Calculated properties

According to r²SCAN+rVV10, RbNa2Sn2I7 (space group Imm2) has an E_above_hull of 36 meV per atom, an E_coh per atom of 2.70 eV atom⁻¹, a density ρ of 4.30 g/cm3 and a formation energy E_f calculated with spin–orbit coupling (SOC) of -0.997 eV atom⁻¹.
According to r²SCAN, orthorhombic Sc-Mn-Pd compound Sc₃MnPd₂ (space group Pmmm) has a bulk modulus B of 94 GPa.
At the r²SCAN level, hexagonal Ta-Co-Rh compound TaCoRh (space group P6₃/mmc) shows an occupation n_5d per Ta atom of 3.9, a tantalum 5d band centre (filled states only, Fermi level at zero) of -3.28 eV, an occupation n_3d per Co atom of 7.9, a cobalt 3d band centre (filled states only, Fermi level at zero) of -2.26 eV, an occupation n_4d per Rh atom of 8.2 and a rhodium 4d band centre (filled states only, Fermi level at zero) of -3.45 eV.
According to r²SCAN, YAu2Ga (space group R-3m) has a minimum gold–gallium bond distance d_min of 2.77 angstrom and a minimum yttrium–gold bond distance d_min of 2.99 angstrom.
At the r²SCAN level, Co3Pt (space group Pmmm) shows a reflectance at 450 nm of 61 %, a reflectance at 550 nm of 65 %, a reflectance at 633 nm of 66 % and a reflectance at 650 nm of 66 %.
According to r²SCAN, Hf6GeAs3P2 (space group C2/m) has a ⟨ε_2^inter⟩ (800–2500 nm) of 29.
At the r²SCAN level, cubic Tb-Mn-Ga compound Tb₂MnGa₆ (space group Fm3̄m) shows an occupation n_5d per Tb atom of 2.3, a terbium 5d band centre (filled states only, Fermi level at zero) of -2.71 eV, an occupation n_3d per Mn atom of 5.8, a manganese 3d band centre (filled states only, Fermi level at zero) of -2.57 eV, an occupation n_4s per Ga atom of 1.1 and a gallium 4s band centre (filled states only, Fermi level at zero) of -6.53 eV.
According to r²SCAN, the 119Sn Mössbauer parameters of triclinic CrSn₂V₃P₆O₂₄ (space group P1) has a ⟨δ⟩ relative to CaSnO₃ or SnO₂ of 4.02 mm/s.
At the r²SCAN+rVV10 level, triclinic barium silver neptunium bromide (BaAg₂NpBr₈) (space group P1̄) shows an E_above_hull of 53 meV per atom, an E_coh per atom of 3.52 eV atom⁻¹, a density ρ of 5.24 g/cm3 and a formation energy E_f calculated with spin–orbit coupling (SOC) of -1.405 eV atom⁻¹.
According to r²SCAN+U, trigonal CrGdSeO₆ (space group P3̄1c) has an E_above_hull of 42 meV per atom and a density ρ of 6.04 g/cm3.
According to r²SCAN, monoclinic Sc-Ru-Ga compound Sc₃RuGa₃ (space group C2/m) has an unscreened free-electron (Drude) plasma energy of 3.14 eV, a lowest bare plasma energy over all polarisations of 1.41 eV, a lowest-energy plasmon of 14.68 eV, a plasmonic quality factor −ε_1/ε_2 at 633 nm of 0.07, a solar absorptance of an opaque sample of 43 % and a daylight transmittance of a 10 nm film of 29 %.
According to r²SCAN shifted to the HSE06 gap, monoclinic RbPdS₂O₈ (space group C2/m) has a n(589 nm) at 39° from the a axis of 1.84, a refractive index n for 589 nm light polarised at 35° to the c axis of 2.03 and a b-axis refractive index at 589 nm of 2.06.
According to r²SCAN, tetragonal V-Fe-Rh compound V₂FeRh (space group P4/mmm) has an average on-site plus induced spin moment μ_s per V of 1.56 μ_B and an average on-site plus induced spin moment μ_s per Fe of 2.27 μ_B.
At the r²SCAN+U level, Li2Mn3F8 (space group P-1) shows a net magnetic moment μ of 0.38 Bohr magnetons per atom.
At the r²SCAN+rVV10 level, trigonal rubidium gallium protactinium bromide (RbGaPaBr₆) (space group P3̄1c) shows a Ga quadrupolar coupling constant C_Q (absolute value) of 1.57 MHz, a highest ν_NQR(Ga) of 0.787 MHz, a Br-site V_zz of -6.92 ×10²¹ V/m², an EFG asymmetry parameter η at the Br site of 0.75, a Br quadrupolar coupling constant C_Q (absolute value) of 51.6 MHz and a highest ν_NQR(Br) of 28.1 MHz.
According to r²SCAN, monoclinic silver sulfide (AgS₂) (space group P2/c) has a d_NN(S–S) of 2.04 angstrom and a minimum silver–sulfur bond distance d_min of 2.44 angstrom.
At the r²SCAN level, tetragonal Co-Zn compound Co₂Zn (space group I4/mmm) shows a saturation magnetisation μ_0M_s of 1.18 T and a spin polarization at the Fermi level of -66 %.
According to r²SCAN, monoclinic potassium nickel chromium selenide (K₂NiCr₂Se₆) (space group C2/m) has a minimum nickel–selenium bond distance d_min of 2.43 angstrom, a minimum chromium–selenium bond distance d_min of 2.53 angstrom and a minimum potassium–selenium bond distance d_min of 3.25 angstrom.
At the r²SCAN with spin–orbit coupling level, trigonal LuGeTe₃ (space group P3̄1m) shows a r2SCAN+SOC band gap of 0.59 eV.
According to r²SCAN+rVV10, monoclinic C₂H₈CdN₄O₈Re₂S₂ (space group P2₁/c) has a minimum nitrogen–hydrogen bond distance d_min of 1.01 angstrom, a minimum carbon–nitrogen bond distance d_min of 1.32 angstrom, a minimum rhenium–oxygen bond distance d_min of 1.72 angstrom, a minimum carbon–sulfur bond distance d_min of 1.73 angstrom and a minimum cadmium–oxygen bond distance d_min of 2.39 angstrom.
At the r²SCAN+rVV10 level, monoclinic YSb₃S₆ (space group P2₁/m) shows a bulk modulus B of 35 GPa.
At the r²SCAN with spin–orbit coupling level, RbCa(CO3)F (space group P-6m2) shows a VB spin splitting of 0.00 meV and a CB spin splitting of 0.00 meV.
According to HSE, K3Sb2Cl9 (space group P-3m1) has a computed energy gap of 2.76 eV.
According to r²SCAN, monoclinic scandium palladium silicide (Sc₂PdSi₃) (space group Cm) has an unscreened free-electron (Drude) plasma energy of 3.12 eV, a lowest bare plasma energy over all polarisations of 2.52 eV, a lowest-energy plasmon of 16.97 eV, a solar absorptance of an opaque sample of 41 %, a daylight transmittance of a 10 nm film of 22 % and a spectral width of the hyperbolic regime of 0.00 eV.
According to r²SCAN+rVV10 shifted to the HSE06 gap, tetragonal lithium silver indium selenide (LiAgIn₂Se₄) (space group I4̄) has a computed onset–gap separation (E_onset − E_gap) of 0.04 eV, a direct absorption edge (α = 10 μm⁻¹) of 2.85 eV, a coefficient of direct absorption for 589 nm light of 4.2 per μm and an ideal solar conversion efficiency of a 0.5 micron thick PV cell without phonon-assisted absorption of 25.3 %.
According to HSE, monoclinic potassium silver sulfide (K₂Ag₄S₃) (space group C2/m) has a computed minimum direct band gap of 0.88 eV and a computed band gap including spin-orbit coupling of 0.87 eV.
At the r²SCAN level, rhombohedral Sc-Pd-Au-Zn compound Sc₄Pd₂AuZn (space group R3̄m) shows an interband imaginary permittivity ε″ at 3 eV of 6.9 and an interband imaginary permittivity ε″ at 5 eV of 10.
According to r²SCAN, Yb2CuGe6 (space group Amm2) has a ratio of absorption cross-section to particle volume for a small sphere suspended in water at wavelengths of 400 to 700 nm of 14 μm²/μm³ and a ratio of absorption cross-section to particle volume for a small sphere suspended in water at wavelengths of 700 to 1350 nm of 3.7 μm²/μm³.
At the r²SCAN level, KNaHfS3 (space group C2/m) shows an E_form of -1.73 eV atom⁻¹.
At the r²SCAN+rVV10 level, TaNiSe3 (space group P21/m) shows a ⟨ε_2^inter⟩ (800–2500 nm) of 17.
According to r²SCAN, Ag2ZnAl (space group Cm) has an average Bader volume of Ag of 18.6 Å³, an average Bader volume of Zn of 14.4 Å³ and an average Bader volume of Al of 12.0 Å³.
According to r²SCAN, monoclinic calcium hafnium titanium oxide (Ca₂HfTiO₆) (space group P2₁/c) has an energy separation between the two highest valence bands of 0.00 eV.